Computed values

Zr2CSn in R-3m; DFT-PBEsol (remark: without LO-TO splitting); highest Γ-point phonon frequency 576 cm⁻¹